## Ca9As2S6 [P-31m]
HSE06 results
calculated band gap: 1.1 eV

## CuGeSbTe [P-42_1m]
r2SCAN+rVV10 results
heat of formation: 0.0 eV per atom

## Na3Mo3Sb2As [P2_1/m]
a learned potential, on slabs that it relaxed and DFT didn't results
average surface energy of the equilibrium crystal shape from slabs relaxed with a machine-learned potential rather than DFT: 0.58 J/m2
Wulff area fraction of the main facet family from slabs relaxed with a machine-learning potential but not with DFT: 36 %
Wulff shape flatness (MLIP-relaxed slabs, no DFT relaxation): 1.23
equilibrium crystal shape (ECS) elongation from MLFF-relaxed slabs without DFT relaxation: 2.05
sphericity Ψ of the Wulff construction from slabs optimized with a machine-learned interatomic potential and not with DFT: 0.83

## Pd4Ga3Sn [P2_1]
r2SCAN results
heat of formation: -0.6 eV per atom

## Sc3HfN [P3m1]
r2SCAN results
V/N: 19 Å3/atom

## SiI3 [Pnma]
HSE06+D3 results
calculated band gap: 3.7 eV

## melonite (NiTe2)
r2SCAN+rVV10 results
mass density: 7.68 g/cm3
formation energy with respect to competing phases: -22 meV/atom
cohesive energy (E_coh): 3.55 eV per atom
D(E_F): 0.52 per eV per atom
expt.: density = 7.52 g/cm³ (CdI2 type, X-ray density, second preparation, X-ray powder diffraction)

## BeSnF4 [Cm]
r2SCAN+rVV10 results
heat of formation: -3.0 eV per atom